DFT results

monoclinic gallium sesquioxide, Ir_Ga, charge +1, spin 1/2, on the Ga site with 6 O at a mean 2.00 Å, about Cs symmetry, nucleus: Ga with 4 O at 1.82 to 1.88 Å, 3.37 Å from the atom with the most spin, mean of 2 alike by DD-PBE0 on HSE06 geometries (remark: the sign means little, as η is near 1) -> CQ(⁶⁹Ga) -21.5 MHz